Task: estimate the hybrid DFT (HSE06) result for a Ta(Ga) center in monoclinic Ga2O3 (6-fold O-coordinated Ga site, mean distance 2.00 Å, total magnetic moment 0 μB for q = +2 and 1 μB for q = +1) (remark: the host also self-traps holes; such values missed their lab check).
Answer: emission width at 0 K (hole capture at charge +1) 0.56 eV

Task: estimate the hybrid DFT (HSE06) result for Ga on Hf's site next to a vacancy of O in HfZrO4 (space group Pc) (on the O site with 2 Hf + 1 Zr neighbours at a mean 2.11 Å, net spin 1 μB at charge 0 and 0 μB at charge -1) (remark: one charge is never the lowest (negative U); one vibration describes it poorly; the host also self-traps holes; such values missed their lab check).
Answer: emission width at 0 K (hole capture at charge -1) 0.46 eV

Task: estimate the HISS result for a Ru(i) center in 4H-CSi (spin magnetic moments of 1 and 0 μB in charge states +1 and 0, respectively, metastable in charge state +1) (remark: one charge is never the lowest (negative U); such values missed their lab check).
Answer: emission width at 0 K (electron capture at charge +1) 0.44 eV and emission width at 0 K (hole capture at charge 0) 0.40 eV

Task: estimate the DFT (r2SCAN) result for Si on Y's site in cubic Y2O3 (space group Ia-3) (on the Y site with 6 O neighbours at a mean 2.28 Å, net spin 1 μB at charge 0 and 0 μB at charge -1, in a metastable form at charge 0) (remark: it has rearranged away from the named sites; one charge is never the lowest (negative U); the host also self-traps holes; such values missed their lab check).
Answer: emission width at 0 K (hole capture at charge -1) 0.59 eV

Task: estimate the DFT (r2SCAN) result for the C(Al)–V(O) center in alpha-Al2O3 (spin magnetic moments of 2 and 1 μB in charge states -1 and -2, respectively) (remark: the same atoms are lower as another defect; it has rearranged away from the named sites; such values missed their lab check).
Answer: emission width at 0 K (electron capture at charge -1) 0.88 eV and emission width at 0 K (hole capture at charge -2) 0.82 eV

Task: estimate the DD-r²SCAN result for the Au(Si)–Se(Si) center in c-Si (spin magnetic moments of 1 and 0 μB in charge states 0 and -1, respectively) (remark: such values missed their lab check).
Answer: emission width at 0 K (hole capture at charge -1) 0.12 eV

Task: estimate the HISS result for Ni on La's site in hexagonal La2O3 (space group P-3m1) (net spin 2 μB at charge -1 and 1 μB at charge -2, in a metastable form at charge -1) (remark: it has rearranged away from the named sites; the host also self-traps holes; such values missed their lab check).
Answer: emission width at 0 K (hole capture at charge -2) 0.50 eV

Task: estimate the hybrid DFT (HSE06) result for the B(Si)–Ge(Si) center in alpha-quartz O2Si (space group P3221) (spin magnetic moments of 1 and 0 μB in charge states -2 and -3, respectively, metastable in charge state -2) (remark: it has rearranged away from the named sites; one charge is never the lowest (negative U); the pair isn't bound at some charges; an unsure charge correction; such values missed their lab check).
Answer: emission width at 0 K (electron capture at charge -2) 0.68 eV and emission width at 0 K (hole capture at charge -3) 0.63 eV

Q: What does HISS give for Mg on Hf's site next to Ti on Hf's site in monoclinic HfO2 (space group P21/c) (net spin 0 μB at charge 0 and 1 μB at charge -1, in a metastable form at charge -1) (remark: one charge is never the lowest (negative U); the host also self-traps holes; such values missed their lab check)?
A: The emission width at 0 K (hole capture at charge -1) is 0.61 eV.

Q: What does hybrid DFT (HSE06) give for interstitial N in wurtzite AlN (space group P63mc) (net spin 2 μB at charge +1 and 1 μB at charge 0) (remark: such values missed their lab check)?
A: The emission width at 0 K (electron capture at charge +1) is 0.54 eV and the emission width at 0 K (hole capture at charge 0) is 0.63 eV.

Task: estimate the DD-r²SCAN result for the C(Si)–V(N) center in beta-N4Si3 (N site surrounded by 3 Si atoms averaging 1.74 Å away, m_tot(q = -1) = 0 μB, m_tot(q = -2) = 1 μB, q = -2 not in its ground-state configuration) (remark: such values missed their lab check).
Answer: emission width at 0 K (hole capture at charge -2) 0.59 eV

Q: What does hybrid DFT (HSE06) give for a Hg(Ti) center in antiferrodistortive O3SrTi (spin magnetic moments of 0 and 1 μB in charge states 0 and -1, respectively, metastable in charge state 0) (remark: one charge is never the lowest (negative U); depends on the cell's size; may include a distortion of the host itself; such values missed their lab check)?
A: The emission width at 0 K (electron capture at charge 0) is 0.61 eV.

Q: What does DD-r²SCAN give for Tc on Sn's site in rutile SnO2 (space group P42/mnm) (net spin 2 μB at charge +1 and 3 μB at charge 0) (remark: such values missed their lab check)?
A: The emission width at 0 K (electron capture at charge +1) is 0.58 eV and the emission width at 0 K (hole capture at charge 0) is 0.52 eV.

Q: What does DD-r²SCAN give for a Ni(Ti) center in rutile O2Ti (spin magnetic moments of 0 and 1 μB in charge states 0 and -1, respectively) (remark: the same atoms are lower as another defect; the spin is unsure; a lower electronic state was found; depends on the cell's size; such values missed their lab check)?
A: The emission width at 0 K (electron capture at charge 0) is 0.51 eV.

Q: What does hybrid DFT (HSE06) give for a Nb(In) center in zinc-blende InP (spin magnetic moments of 1 and 2 μB in charge states +1 and 0, respectively) (remark: such values missed their lab check)?
A: The emission width at 0 K (electron capture at charge +1) is 0.14 eV and the emission width at 0 K (hole capture at charge 0) is 0.14 eV.

Task: estimate the DFT (r2SCAN) result for a Mo(Ga) center in zinc-blende AsGa (spin magnetic moments of 2 and 1 μB in charge states +1 and 0, respectively) (remark: the spin is unsure; such values missed their lab check).
Answer: emission width at 0 K (electron capture at charge +1) 0.09 eV and emission width at 0 K (hole capture at charge 0) 0.09 eV

Q: What does DFT (r2SCAN) give for Bi on Zr's site in monoclinic ZrO2 (space group P21/c) (net spin 1 μB at charge 0 and 0 μB at charge -1) (remark: one charge is never the lowest (negative U); such values missed their lab check)?
A: The emission width at 0 K (electron capture at charge 0) is 0.55 eV.

Task: estimate the DD-r²SCAN result for Zn on In's site next to interstitial H in bixbyite In2O3 (space group Ia-3) (on the In site with 6 O neighbours at a mean 2.19 Å, net spin 1 μB at charge +1 and 0 μB at charge 0, in a metastable form at charge +1) (remark: such values missed their lab check).
Answer: emission width at 0 K (electron capture at charge +1) 0.53 eV

Q: What does DD-r²SCAN give for a Cd(C) center in C (space group Fd-3m) (spin magnetic moments of 1 and 0 μB in charge states -1 and -2, respectively) (remark: such values missed their lab check)?
A: The emission width at 0 K (electron capture at charge -1) is 0.18 eV and the emission width at 0 K (hole capture at charge -2) is 0.19 eV.

Task: estimate the hybrid DFT (HSE06) result for vanadium (V, which isn't a vacancy) on Zn's site in wurtzite ZnO (space group P63mc) (net spin 0 μB at charge +3 and 1 μB at charge +2) (remark: such values missed their lab check).
Answer: emission width at 0 K (electron capture at charge +3) 0.55 eV

Q: What does hybrid DFT (HSE06) give for a vacancy of N in BN (space group F-43m) (net spin 0 μB at charge +3 and 1 μB at charge +2) (remark: such values missed their lab check)?
A: The emission width at 0 K (electron capture at charge +3) is 0.68 eV.

Task: estimate the hybrid DFT (HSE06) result for a Sn(Zn) center in zinc-blende SeZn (spin magnetic moments of 0 and 1 μB in charge states +2 and +1, respectively) (remark: such values missed their lab check).
Answer: emission width at 0 K (electron capture at charge +2) 0.26 eV and emission width at 0 K (hole capture at charge +1) 0.24 eV

Task: estimate the DD-r²SCAN result for a Zn(Si) center in zinc-blende GeSi (ordered alloy, total magnetic moment 2 μB for q = 0 and 1 μB for q = -1) (remark: the spin is unsure; depends on the cell's size; such values missed their lab check).
Answer: emission width at 0 K (electron capture at charge 0) 0.06 eV and emission width at 0 K (hole capture at charge -1) 0.05 eV

Task: estimate the HISS result for a Ni(B) center in zinc-blende AsB (spin magnetic moments of 3 and 2 μB in charge states 0 and -1, respectively) (remark: such values missed their lab check).
Answer: emission width at 0 K (electron capture at charge 0) 0.13 eV and emission width at 0 K (hole capture at charge -1) 0.12 eV